Simulation summary

Crystal	Symmetry	Case	Functional	Average volume per atom [Å³/atom]
Zr₃Al₃C₅	P6₃/mmc, no. 194	pressure: 6 GPa	PET-OMat-S (machine-learned potential)	12